Computed values

ωB97X-D3(BJ) predicts that gaseous BiF5 (name: bismuth pentafluoride) has a Bi-F distance (center to ligand) of 1.955 Å, a smallest F-Bi-F angle of 90 degrees and a largest F-Bi-F angle of 180 degrees. PBE0-D3(BJ) predicts that gaseous BiFCl2 has a Bi-F distance (centre to ligand) of 1.997 Å, a Bi-Cl distance (centre to ligand) of 2.416 Å, an intrinsic atomic orbital charge on the central Bi of 1.36 e and a Bader charge on the central Bi of 1.74 e. ωB97X-D3(BJ) predicts that gaseous BiF3⁻ (doublet, anion of: bismuth trifluoride) has a Bi-F distance (center to ligand) of 2.168 Å, a smallest F-Bi-F angle of 119 degrees and a largest F-Bi-F angle of 122 degrees. ωB97X-D3(BJ) gives gaseous BiF3 (name: bismuth trifluoride) a Bi-F distance (center to ligand) of 1.987 Å and a F-Bi-F angle of 95 degrees.